First-principles data

[optB88-vdW] CoPd (space group Pmmm), (110) surface, 8.5 Å film (remark: doubtful: it includes the strain energy of another functional's geometry): surface energy = 1.79 J/m^2
[PBEsol] ordered ZnS0.5Se0.5 (11-20) (space group R3m, No. 160), 3.9 Å thick film: surface energy = 0.37 J/m^2
[PET-OMat-S (machine-learned potential)] MnAl (space group P4/mmm), (110) surface, 15.5 Å film: surface energy = 1.82 J/m^2
[r2SCAN] AgAlS2 (11-20) (space group P3m1, No. 156), 15.7 Å thick film (remark: doubtful: it includes the strain energy of another functional's geometry): surface energy = 0.39 J/m^2
[PET-OMat-S (machine-learned potential)] TiWRu2 (110) (space group P4/mmm, No. 123), 8.4 Å thick film: surface energy = 2.36 J/m^2
[r2SCAN] Zr2Ag (001) (space group I4/mmm, No. 139), 6.0 Å thick film (remark: doubtful: it includes the strain energy of another functional's geometry): surface energy = 2.41 J/m^2
[PBE] rock salt AgCl (001) (space group Fm-3m, No. 225), 14.0 Å thick film: surface energy = 0.13 J/m^2
[PBE] Be3Zn3S4Se2 (space group Cm), (010) surface, 5.6 Å film: surface energy = 0.44 J/m^2
[r2SCAN] MoSi2-type Au2Al (001), 17.5 Å thick film (remark: doubtful: it includes the strain energy of another functional's geometry): surface energy = 1.30 J/m^2
[r2SCAN] W2MoGeSi5 (space group Cm), (010) surface, 6.8 Å film (remark: doubtful: it includes the strain energy of another functional's geometry): surface energy = 2.28 J/m^2
[PBE] hexagonal close-packed Ru (11-20), 5.4 Å thick film: surface energy = 3.33 J/m^2
[MACE-MPA-0 (machine-learned potential)] ordered HgSe0.8Te0.2 (100) (space group I-4m2, No. 119), 6.6 Å thick film: surface energy = 0.13 J/m^2